First-principles data

[r²SCAN on r²SCAN+rVV10 geometries] bare (0001) surface of α-Al2O3, Ta atom (bonded to 5 F, and to 3 O of the surface) of intact adsorbed TaF5, at a coverage of 0.73/nm²: Bader charge of Ta (ground state) = 3.08 e
[r²SCAN on r²SCAN+rVV10 geometries] hydroxyl-covered hexagonal La2O3(0001) bearing 10.0 OH groups per square nanometer, Ta atom (in C12H29N3Ta; bonded to 3 N, and to 2 O of the surface) of the adsorbed product of the step O-H* + Ta(NtBu)(NEt2)3 → O-Ta(NtBu)(NEt2)2* + HNEt2, at a coverage of 0.83/nm² (remark: one of several forms of this termination; the surface is metastable, as it has a lower form; the product may have lower forms): Bader charge of Ta (ground state) = 2.56 e